Simulation summary

| Formula | System | Functional | Remark | 0/-1 CTL referenced to the VBM of amorphous HfO2 [eV] |
|---|---|---|---|---|
| missing O atom with H added, near the boundary of amorphous HfO2 on amorphous SiO2 | at a depth of 2.7 Å in amorphous HfO2 from interface 1 | HISS | one site in one model; a metastable level in HSE06; includes a wider rearrangement of the stack; the same calculation in HSE06 missed its lab check | 5.06 |